r2SCAN run on filled beta-Mn-type Pt₂Mo₃N finished: K_0 = 318 GPa
r2SCAN run on Au3AsS3 (R3c) finished: elastic shear modulus = 11 GPa, tensile modulus = 30 GPa
r²SCAN+rVV10 run on orthorhombic BiAs₃O₆ (P2₁2₁2, #18) finished: magnetization M = 0.00 μ_B/atom
r²SCAN+rVV10 run on monoclinic ScMg₂KO₄ (P2/m, #10) finished: average volume per atom = 11.3 Å3/atom